DFT results

| Crystal | Case | Method | Remark | Result |
|---|---|---|---|---|
| gas-phase conversion of Co(CH2CHCH2)(CO)3 to Co(OOH)(CO)3 via protonolysis by H2O2 with release of CH3CHCH2 | - | ωB97X-D3(BJ) | - | molar activation entropy from infinitely separated reactants along the singlet reaction path at 1 bar and 298 K -164.5 J/(mol K); ΔE_ZPE (singlet TS minus separated reactants) -9.2 kJ mol⁻¹ |
| Ga2O3 in the amorphous phase | O atom (bonded to 3 Ga; 3.37 Å from the defect) at an O vacancy holding one H (charge -1; as H on metal; the missing O was bonded to 3 Ga; nearest metals Ga at 1.7 Å, Ga at 1.7 Å, Ga at 2.0 Å, Ga at 3.3 Å and Ga at 3.3 Å) | r2SCAN | such values missed their lab check; a learned potential made the glass; metals trap two of the electrons | electric quadrupole coupling constant C_Q of the O-17 nucleus 6.07 MHz; EFG asymmetry parameter η 0.12 |
| atomistic model 2 of SiO2 on the (111) surface of silicon | O atom (bonded to 2 Si at 1.60 to 1.62 Å with an angle of 161°; 4.1 Å from the defect's centre; 1.9 Å into the amorphous SiO2 from the interface) at a Si dangling bond (backed by three Si, a centre of the Pb family) (charge 0; spin moment 1 μB; 1.1 Å into the Si from the interface) in a stack | PBEsol ΔSCF on HSE06 geometries | atoms' shifts narrowly missed their lab check; one small model of the interface; the mean of any spin-split line | O 1s CLS vs. mean BE inside defect-free a-SiO2 -0.49 eV |
| interstitial O near the interface of Al2O3 on 4H-SiC(0001) | 5.0 Å into the 4H-SiC from interface 2, the C face, (000-1), of 4H-SiC against Al2O3, bonded to 1 C + 2 Si at charge +2, bonded to 3 Si at charge -2 | HSE06 | one site in one model | net spin magnetic moment in charge state +2 0.00 μB; shortest bond length of the O atom, to C, charge state +2 1.317 angstrom; intrinsic atomic orbital charge, O atom, q = +2 -0.49 e |